First-principles data

Calculations on Bi1 Lu2 N1 (space group P4/nmm) with DFT (PBEsol) yield a V/N of 21.2 Å3/atom.
With hybrid DFT (HSE06), we obtain for Ba4 Br1 Ge1 I1 Te1 (space group Imma) (Imma configuration, 100% heteroatomic pairs) a V/N of 43.0 Å3/atom.
Calculations on Co1 Ga5 U1 (space group P4/mmm) (uniaxial strain ∥ [001]: +2%) with DFT (PBEsol) yield a DOS within ~0.2 eV of EF of 0.708 states/eV per atom, an E_strain of 3.788 meV atom⁻¹ and a σ (uniaxial, tension positive) of 3.481 GPa.
Calculations on Ba1 Ca1 Hf2 O6 (space group Pmm2) with SevenNet-l3i5 (machine-learned potential) yield a G_Hill of 75.50 GPa, a Young's modulus (Voigt–Reuss–Hill average) of 192.9 GPa, a Hill-averaged Poisson ratio of 0.278, an isotropic aggregate VP of 5.820 km/s, a speed of sound (shear waves, polycrystal) of 3.229 km/s and a ΘD (elastic) of 439.6 K.